First-principles data

- ScGaN2 (No. 115), on the lattice of InGaN2: DFT (PBEsol) computed band-gap energy 2.0 eV